ωB97M-V/SMD//B3LYP-D4 gives the intermediate of the Sc(OH)F(H<sub>2</sub>O)-OSc(OH)<sub>2</sub>(H<sub>2</sub>O) + HCl reaction (Sc<sub>2</sub>O<sub>3</sub> cluster model, Sc–O cleavage, in water) (3 further explicit waters, etchant at 1 mol/L, its parts already together, a path on which the metal first binds the new group; at this point: with the bond whole and a new group other than water on the metal) a bond order (Wiberg) of the Sc–O linkage to the departing fragment of 0.45, an intrinsic atomic orbital (IAO) charge on the Sc center of 1.28 e, a q<sub>IAO</sub>(leaving O) of -0.83 e and a Wiberg bond index of the newly formed Sc–Cl bond of 0.62.
ωB97M-V/SMD//B3LYP-D4 gives the second intermediate species formed when an aqueous HF<sub>2</sub>⁻ ion breaks the scandium–oxygen bond of the Sc<sub>2</sub>O<sub>3</sub> model compound ScF<sub>2</sub>(H<sub>2</sub>O)-OSc(OH)<sub>2</sub>(H<sub>2</sub>O) (3 further explicit waters, etchant at 1 mol/L, a path on which the metal first binds the new group; at this point: with the bond whole and a new group other than water on the metal) a bond order (Wiberg) of the Sc–O linkage to the departing fragment of 0.38, an intrinsic atomic orbital (IAO) charge on the Sc center of 1.40 e and a q<sub>IAO</sub>(leaving O) of -0.87 e.